First-principles data

[PBEsol+D3] In2Ga5P2As5 [Cm], neutral In-on-As antisite (site 1 of 5), 42-atom cell, from the pure elements (remark: doubtful: it includes the strain energy of another functional's geometry): energy of formation = 2.5 eV
[GGA-PBEsol] monoclinic Au3Ag4Sn2 [C2/m], neutral vacant gold site (VAu) (next to 8 Ag and 4 Sn), 36-atom supercell, elemental reference states: energy of formation = 0.7 eV
[SCAN+rVV10] Ca3Pd4Al4 [I-42m], neutral Ca vacancy (site 2 of 2), 33-atom cell, from the pure elements (remark: doubtful: it includes the strain energy of another functional's geometry): energy of formation = 3.0 eV
[MACE-MPA-0 (machine-learned potential)] trigonal Rb2LiRhH6 [P-3m1], neutral vacant lithium site (VLi), 60-atom supercell, elemental reference states: energy of formation = 2.1 eV